First-principles data

Formula  Space group  System  Method  Calculated band gap [eV]
VAgAl2  P4/mmm, no. 123  (110) surface, 9.7 Å film  HSE06  0.0
B11 TiAu  P4/nmm, no. 129  -  r2SCAN  0.0